Calculated properties

amorphous SiO2 with 4.1 Si-CH3 per nm², C atom (in a molecule with no bond to the surface; bonded to H, 2 C and Hf; one of 8 alike) of intact adsorbed Hf(MeCp)2Me(OMe), coverage 0.69 per nm² / PBEsol ΔSCF on r2SCAN+rVV10 geometries (remark: not checked against measurements; one small patch, and a learned potential made the glass) / core-level C 1s binding-energy shift (relative to C bonded to H, 2 C and Hf in gaseous Hf(MeCp)2Me(OMe), a mean over 8 such atoms) -0.87 eV
adsorbate-free β-Si3N4(0001), C atom (bonded to 3 H and Si; C-Si 1.86 Å) of intact adsorbed SiMe3(NHSiMe3), coverage 0.67 × 10¹⁴ cm⁻² / HSE06 ΔSCF on r2SCAN+rVV10 geometries (remark: not checked against measurements; the surface is metastable, as it has a lower form; at best metastable, as a reacted form is lower) / core-level C 1s binding-energy shift (relative to C bonded to 3 H and Si in gaseous SiMe3(NHSiMe3)) -0.05 eV
(0001) face of wurtzite-structure ZnO after hydroxylation, carrying 5.6 OH bridges per nm², C atom (in C5H13InNO; bonded to 2 H, C and In) of the adsorbed product of the step O-InMe(dmp)* + H2O → O-In(OH)(dmp)* + CH4 (earlier: InMe2(dmp) binds at O-H and loses Me as CH4; dmp = 3-dimethylaminopropyl), coverage 0.92 × 10¹⁴ cm⁻² / HSE06 ΔSCF on r2SCAN+rVV10 geometries (remark: not checked against measurements; the slab has an unscreened polarization field; the product may have lower forms) / core-level C 1s binding-energy shift (relative to C bonded to 2 H, C and In in gaseous InMe2(dmp)) -1.41 eV
clean α-Al2O3(0001), C atom (bonded to 2 C and 2 Co) of intact adsorbed dicobalt hexacarbonyl tert-butylacetylene, coverage 0.73 × 10¹⁴ cm⁻² / PBEsol ΔSCF on r2SCAN+rVV10 geometries (remark: not checked against measurements; a bond of the surface opens) / core-level C 1s binding-energy shift (relative to C bonded to 2 C and 2 Co in gaseous CCTBA) -0.23 eV
bare monoclinic HfO2(-111), C atom (in C5HF6O2; bonded to O and 2 C; one of 2 alike) of reacted hexafluoroacetylacetone (enol) (split into C5HF6O2 (on Hf) and H (on O)), coverage 0.76 per nm² / PBEsol ΔSCF on r2SCAN+rVV10 geometries (remark: not checked against measurements; other products may be lower; less sure, as electrons probably drifted into a level that the hole pulls down) / core-level C 1s binding-energy shift (relative to C bonded to O and 2 C in gaseous Hhfac, a mean over 2 such atoms) -1.50 eV
hydroxylated anatase TiO2(001), with 4.7 terminal OH per nm², C atom (bonded to 3 H and C) of intact adsorbed BuOH, coverage 0.78 per nm² / r2SCAN ΔSCF on r2SCAN+rVV10 geometries (remark: not checked against measurements; the real surface's full reconstruction is left out) / core-level C 1s binding-energy shift (relative to C bonded to 3 H and C in gaseous BuOH) -0.29 eV / initial-state part of the C 1s shift (relative to C bonded to 3 H and C in gaseous BuOH) 0.74 eV / final-state (screening) part of the C 1s shift (relative to C bonded to 3 H and C in gaseous BuOH) -1.03 eV